Simulation summary

Compound; Case; Theory; Remark; Desorption energy of the gaseous product [eV]
amorphous SiO2 with a surface OH density of 4.1 nm⁻²; "etch step (*O)SiF3 + SF4(g) → *OSF3 + SiF4(g) (SF4 breaking the last Si-O back bond; once the site has reacted with 2 HF), initial d(Si-F) = 1.56, 1.57, 1.57 Å and d(Si-O) = 1.60 Å at the reacting Si, 1.60 Å bond broken, cell area 1.45 nm²"; r2SCAN+rVV10; "not checked against measurements; a better way to the gas may need less; one patch of a glass that a learned potential made; one site of one small amorphous model; the surface is metastable, as it has a lower form"; 0.46